HSE06 predicts that MgHgS2 [P3m1] has an atomic volume of 24.3 Å^3/atom.
r2SCAN+D3(BJ)-ATM gives NbP2 [C2/m] ((001) in-plane biaxial strain of +1%) an atomic volume of 16.1 Å^3/atom.
HSE06 gives Pd2PtC2 [C2] an atomic volume of 12.3 Å^3/atom.
MS-PBEl gives Hf2SnO [Fdd2] an atomic volume of 18.0 Å^3/atom.